{"formula": "Au2Cu3AgIn2", "sg": "C222", "xc": "SevenNet-l3i5 (machine-learned potential)", "heat of formation [eV atom⁻¹]": -0.05}
{"formula": "Sr2Ag2SeTeF2", "sg": "P4mm", "xc": "HSE06", "heat of formation [eV atom⁻¹]": -2.14}
{"formula": "rhombohedral calcium thioaluminate (CaAl2S4)", "sg": "#166", "xc": "r²SCAN+rVV10", "remark": "doubtful: it includes the strain energy of another functional's geometry", "heat of formation [eV atom⁻¹]": -1.58}
{"formula": "In2ScAlAs4", "sg": "R3m", "xc": "HSE06", "heat of formation [eV atom⁻¹]": -0.58}
{"formula": "orthorhombic IrCoHf2Zr2Si4", "sg": "#21", "xc": "HSE06", "heat of formation [eV atom⁻¹]": -0.63}
{"formula": "tetragonal ZnAgAsO4", "sg": "#82", "xc": "LDA", "heat of formation [eV atom⁻¹]": -1.25}
{"formula": "monoclinic Zn2MgSe2Te", "sg": "#8", "xc": "r²SCAN", "heat of formation [eV atom⁻¹]": -0.93}
{"formula": "tetragonal ordered HfSiSe0.5S0.5", "sg": "#99", "xc": "PBEsol", "heat of formation [eV atom⁻¹]": -1.16}
{"formula": "tetragonal InTi3", "sg": "#123", "xc": "HSE06", "remark": "doubtful: it includes the strain energy of another functional's geometry", "heat of formation [eV atom⁻¹]": -0.13}
{"formula": "monoclinic ordered In2Se2.5S0.5", "sg": "#8", "xc": "r²SCAN+D3(BJ)-ATM", "heat of formation [eV atom⁻¹]": -0.69}
{"formula": "trigonal MoZrTaS6", "sg": "#156", "xc": "HSE06+D3(BJ)", "remark": "doubtful: it includes the strain energy of another functional's geometry", "heat of formation [eV atom⁻¹]": -1.20}
{"formula": "CaLaPrZn", "sg": "I4/mmm", "xc": "PBEsol", "heat of formation [eV atom⁻¹]": -0.03}
{"formula": "tetragonal Mg2TeH2", "sg": "#139", "xc": "r²SCAN-L", "heat of formation [eV atom⁻¹]": -0.35}
{"formula": "rhombohedral Ga2NP", "sg": "#160", "xc": "PBEsol", "heat of formation [eV atom⁻¹]": -0.24}
{"formula": "tetragonal NbTi3N4", "sg": "#139", "xc": "r²SCAN", "heat of formation [eV atom⁻¹]": -1.74}
{"formula": "monoclinic InTlCaBr4", "sg": "#8", "xc": "rVV10", "remark": "doubtful: it includes the strain energy of another functional's geometry", "heat of formation [eV atom⁻¹]": -1.55}